Calculated properties

alpha-AlF₃ (011̄2) slab with one surplus AlF₃ formula unit on the surface, added Al atom (originally bonded to 5 F) carrying 3 OiPr (the surface has 3 F fewer), simulation cell with a 1.92 nm² cross-section parallel to the surface by r²SCAN+rVV10 → Bader charge of the Al atom 2.61 e, total Bader charge of the ligands -2.45 e, outward displacement of the Al atom -0.05 Å, length of the Al atom's shortest bond to the surface 1.92 Å, number of the Al atom's remaining bonds to the surface 1